PBEsol on r2SCAN geometries gives one impact of a neutral 15 eV Ar atom on initially clean buckled-dimer Si(100)-p(2×2) with 10.2 Cl atoms added per nm² (incident along the surface normal, impact point 0.1 Å from the centre of the widest gap among the topmost atoms, path 0.29 Å from Cl at 1.1 Å below the top and 0.60 Å from Si at 3.0 Å below the top, substrate at 0 K, snapshot at maximum force on the projectile) (remark: not checked against measurements; one trajectory, not a mean) a system potential energy measured from that of the unperturbed target and the free projectile of 7.60 eV. PBEsol on r2SCAN geometries predicts that one impact of a neutral 25 eV Ar atom on fluorinated monoclinic HfO2(-111), with 18.3 F per nm², after adding 3.1 HF per nm² (0° incidence (along the normal), aimed 0.1 Å from the top Hf atom, passing an F 1.7 Å above the top at 0.82 Å and an Hf at the top at 0.10 Å, slab temperature 0 K, at the time the force on the projectile peaks) (remark: not checked against measurements; one trajectory, not a mean) has a system potential energy measured from that of the unperturbed target and the free projectile of 6.60 eV.